At the B3LYP-D4/C-PCM level, the third transition state in the aqueous cleavage of the Si-O bond of Si(OH)3-OAs(OH)2 (a cluster model of arsenic-doped oxide) by HF with H3PO4 (3 further explicit waters, etchant at 1 mol/L, its parts already together, associative path; at this point: Si-O breaks) shows a Si–O distance to the leaving group of 2.125 Å and an imaginary frequency magnitude of 97 cm^-1.
According to rev-vdW-DF2, the elementary step MoO2(acac)2(ads) → MoO(acac)2(ads) + O(ads) on B-precovered Mo(110) (24.0 B per nm²) (1.75 nm² cell, acac: acetylacetonate) (remark: this method missed its lab check on clean surfaces' barriers; the barrier may be too high, as the path starts above the reactants' lowest state; the search may have missed a lower arrangement of the layer) has a transition-state level on the energy profile, with the gas-phase reactant as zero of -1.57 eV.
At the r²SCAN level, C trapped at a vacancy of Pd in Pd2Si (#189) (most stable Pd vacancy site, C with 2 Si and 2 Pd neighbors) (remark: not checked against measurements) shows an interstitial C–vacancy binding energy without zero-point correction (positive = attractive) of 0.24 eV and an interstitial C–vacancy binding energy including zero-point energy (positive = attractive) of 0.24 eV.
According to r²SCAN+rVV10, a 6-atom Pd cluster on the hydroxylated m-HfO2 (-111) surface, with terminal and bridging OH coverages of 2.3 and 2.3 nm⁻² (most stable cluster geometry obtained, surface reaction not included) (remark: this method missed its lab check; this method wrongly makes the bulk metal magnetic) has an energy per metal atom referenced to the bulk phase of the metal of 1.46 eV.
According to rev-vdW-DF2, the reaction Si2H6* → 2 SiH3* on Ni/Si-terminated NiSi(111) precovered with 1.9 dmap per nm² (1.54 nm² cell, dmap: 1-dimethylamino-2-propoxide) (remark: not checked against measurements; an adsorbed state may be short-lived; the layer has a lower arrangement that the search missed) has a reaction energy E_rxn, non-interacting separate adsorbates of -1.42 eV.
At the RPBE level, a threefold-coordinated Si atom with one dangling bond and three Si neighbours, near the interface between HfO2 and Si(001) (0.7 Å into the Si from interface 2, the lower (001) face of Si against HfO2, total charge 0, reaction: Si-F + H2O → Si-OH + HF) (remark: one path at one site in one model; an end point may not be fully relaxed; more than one step, with one saddle converged; the path dips below its start; not checked against measurements) shows a barrier for the forward reaction of 0.79 eV.
At the ωB97X-D3(BJ) level, gaseous TePh2⁻ (doublet, anion of: diphenyltellurium) (remark: the ion is at best metastable) shows a central atom–ligand distance d(Te–C) of 2.270 Å and a C–Te–C angle of 140 °.
According to PW6B95-D3(BJ)//ωB97X-D3(BJ), the product complex of the gas-phase abstraction Ir(acac)3 + OH → Ir(CH3C(O)CHC(CH2)O)(acac)2 + H2O (doublet; acac: acetylacetonate) (remark: not checked against measurements) has a ΔH(298 K) relative to separated reactants of -127.9 kJ mol⁻¹.
According to PBEsol ΔSCF on HSE06 geometries, an O atom (bonded to 1 N at 1.31 Å and 2 In at 2.26 to 2.34 Å; bonded to the added N; 1.7 Å into the amorphous In2O3 from the interface) at an O vacancy with 2 N in place of 2 O beside it (charge +5; spin moment 1 μB; 0.7 Å into the amorphous In2O3 from the interface) in a stack of amorphous HfO2/amorphous In2O3 heterostructure (remark: atoms' shifts narrowly missed their lab check; one small model of the interface; the mean of any spin-split line; includes a wider rearrangement of the stack; an unsure alignment; atoms move off their sites; the defect has rebonded away from its first site) has an EB − ⟨EB⟩ for O 1s (average taken inside the amorphous In2O3 without the defect) of 2.22 eV.
According to rev-vdW-DF2//r²SCAN+rVV10, the reaction C5H5* → C5H4* + H* (ligand's decomposition on a metal; following CpH → C5H5* + H) on clean Cu(111) (0.88 nm² simulation cell) (remark: not checked against measurements) has a reaction energy (negative = exothermic) of 1.15 eV.
At the r²SCAN ΔSCF on r²SCAN+rVV10 geometries level, a Zr atom (bonded to 4 Cl, and to 4 W of the surface) of intact adsorbed ZrCl4 on clean W(110) (0.88 nm⁻² coverage) (remark: its lab check passed, but had no case like this; partly dissociated, with a bond stretched by over 18%; its calibration, in a metal, may not carry over; less sure for a transition metal in a compound) shows a BE(Zr 3d5/2) relative to the Fermi edge with single-line experimental calibration of 179.67 eV.
According to ωB97M-V/SMD//B3LYP-D4 with no outer waters, aqueous-phase [Ga(C5H8NO2)(H2O)4]2+ (octahedral, singlet, ligand bound by 1 amine N and 1 carboxyl O; ligand, in any protonation state: L-prolinate) has a net atomic charge of gallium from intrinsic atomic orbitals of 1.35 e, an intrinsic atomic orbital charge on the L-prolinate ligand of -0.33 e, a mean IAO partial charge on the H₂O ligands of 0.24 e and a highest IAO charge on any H atom of 0.454 e.